Calculations on the (110) surface plane of CaY₂Cu in P4/mmm (7.4 Å thin film) with HSE06 yield a DOS within ~0.2 eV of E_F of 0.635 states/eV per atom.

Calculations on FePt₃ in I4/mmm with PBEsol+SOC yield a DOS within ~0.2 eV of E_F of 1.036 states/eV per atom, a highest spin moment of any atom of 3.104 μ_B and a largest magnitude of the atomic orbital moment μ_L of 0.097 μ_B. Experiment gives FePt3 (Cu3Au type, Pm-3m) an ordered moment of 3.3 μB (for Fe, atomically ordered, neutron diffraction).

Calculations on the (001) surface plane of BaIrAs₂ in Cmcm (11.3 Å thin film) with PBEsol yield a DOS within ~0.2 eV of E_F of 0.568 states/eV per atom.

With optPBE-vdW, we obtain for Pt2Pd2Ni5 in C2/m a DOS within ~0.2 eV of E_F of 1.576 states/eV per atom, a spin polarization near the Fermi level of -65.27 % and a highest spin moment of any atom of 0.754 μ_B.

Calculations on the (100) surface plane of Rh₃Pt₇ in C2/m (6.9 Å thin film) with r2SCAN+SOC (remark: doubtful) yield a DOS within ~0.2 eV of E_F of 1.517 states/eV per atom.

With r²SCAN, we obtain for the (100) surface of MoRuAl4 in Cmmm (4.5 Å film) a DOS within ~0.2 eV of E_F of 0.799 states/eV per atom.

With r2SCAN-L, we obtain for the (10-10) surface plane of Mg₃CuAl₃Ge₂ in P-62m (17.4 Å thin film) a DOS within ~0.2 eV of E_F of 0.239 states/eV per atom.

With HSEsol, we obtain for a (100) film of Ti2Pt2In (about 7 Å thick (on the ordered crystal's own axes), with Cu for the outermost Pt) a DOS within ~0.2 eV of E_F of 0.546 states/eV per atom, a spin polarization near the Fermi level of 6.56 % and a highest spin moment of any atom of 0.870 μ_B.

With r²SCAN, we obtain for a free-standing 2D crystal of RuTlOCl₄ in C2/m (1-layer) (remark: doubtful) a DOS within ~0.2 eV of E_F of 0.421 states/eV per atom.

Calculations on a (100) film of SrPd2InSn (about 9 Å thick (on the ordered crystal's own axes), with Pb for the outermost Sn) with r²SCAN yield a DOS within ~0.2 eV of E_F of 0.564 states/eV per atom.

With HSE06, we obtain for the (10-10) surface plane of Zr₂NiP₂ in P6₃/mmc (6.5 Å thin film) (remark: doubtful) a DOS within ~0.2 eV of E_F of 0.316 states/eV per atom.

Calculations on the (110) surface plane of V₂CrCo in P4/mmm (8.1 Å thin film) with PBEsol yield a DOS within ~0.2 eV of E_F of 1.081 states/eV per atom, a spin polarization near the Fermi level of 1.96 % and a highest spin moment of any atom of 0.304 μ_B.

Calculations on the (110) surface plane of Fe₂AgAl₃ in P4/mmm (8.1 Å thin film) with PBEsol yield a DOS within ~0.2 eV of E_F of 0.902 states/eV per atom and a highest spin moment of any atom of 1.930 μ_B.

Calculations on Ti₂SbTe₂ in R-3m with r2SCAN+SOC yield a DOS within ~0.2 eV of E_F of 0.617 states/eV per atom.

With r2SCAN+SOC, we obtain for the (10-10) surface plane of HfPdIn in P-62m (19.7 Å thin film) a DOS within ~0.2 eV of E_F of 0.514 states/eV per atom.

With PBEsol, we obtain for a (11-20) film of NiCuAl3 (about 8 Å thick, with In for the outermost Al) (remark: doubtful) a DOS within ~0.2 eV of E_F of 0.549 states/eV per atom.

Calculations on the (110) surface plane of Y₂Ni₃ in Cmce (8.8 Å thin film) with PBEsol yield a DOS within ~0.2 eV of E_F of 0.819 states/eV per atom.

Calculations on the (100) surface plane of Cu₈In in I4/mmm (7.8 Å thin film) with BEEF-vdW (remark: doubtful) yield a DOS within ~0.2 eV of E_F of 0.276 states/eV per atom.

With LDA, we obtain for the (101) surface plane of W₅RuPt₄ in P4/mmm (10.8 Å thin film) a DOS within ~0.2 eV of E_F of 0.954 states/eV per atom.

Calculations on Sc₅Bi₄Se in I4/mmm with PBEsol yield a DOS within ~0.2 eV of E_F of 0.304 states/eV per atom, a polycrystalline shear modulus in the Voigt-Reuss-Hill approximation of 35.80 GPa, a Hill Young's modulus E_H of 91.26 GPa, a C11 of 108.9 GPa, a C12 of 66.71 GPa and a C13 of 24.66 GPa.

Calculations on the (110) surface plane of Sc₃GaO in Cmcm (6.4 Å thin film) with r²SCAN yield a DOS within ~0.2 eV of E_F of 0.949 states/eV per atom.

With HSE06, we obtain for the (110) surface plane of Ca₃Pd₂As₄ in C2/m (8.1 Å thin film) a DOS within ~0.2 eV of E_F of 0.285 states/eV per atom.

With PBEsol, we obtain for CuGe in P63/mmc a DOS within ~0.2 eV of E_F of 0.340 states/eV per atom and a Fermi velocity averaged over the Fermi surface of 10.81 10⁵ m/s.

Calculations on In₃SbTe₂ in P-3m1 with PBEsol yield a DOS within ~0.2 eV of E_F of 0.299 states/eV per atom.

With r²SCAN, we obtain for the (001) surface of Nb6Mo5Cu in Immm (20.2 Å film) a DOS within ~0.2 eV of E_F of 0.786 states/eV per atom.

Calculations on the (10-10) surface of La3IrNi2Sn3 in P-62m (12.8 Å film) with HSE06 yield a DOS within ~0.2 eV of E_F of 0.334 states/eV per atom.

Calculations on the (010) surface of FeCo5 in Cmmm (15.8 Å film) with PBEsol yield a DOS within ~0.2 eV of E_F of 1.137 states/eV per atom and a highest spin moment of any atom of 2.581 μ_B.

Calculations on a (100) film of YPd2Ga (about 7 Å thick) with PBEsol yield a DOS within ~0.2 eV of E_F of 0.627 states/eV per atom.

Calculations on the (11-20) surface plane of La₃Te₂S in P-3m1 (8.6 Å thin film) with TASK yield a DOS within ~0.2 eV of E_F of 0.511 states/eV per atom.

With PBEsol, we obtain for a (010)-oriented slab of Mn₂GeO₄ (thickness ~14 Å, Zn replacing the outermost Mn atoms) a DOS within ~0.2 eV of E_F of 0.083 states/eV per atom, a spin polarization near the Fermi level of 57.38 % and a highest spin moment of any atom of 4.162 μ_B.

With PBEsol, we obtain for the (11-20) surface plane of WB₂ in R-3m (4.5 Å thin film) a DOS within ~0.2 eV of E_F of 0.178 states/eV per atom.

Calculations on the (100) surface plane of SrNi₂Ga₂ in P4/nmm (6.3 Å thin film) with HSE06 yield a DOS within ~0.2 eV of E_F of 0.370 states/eV per atom.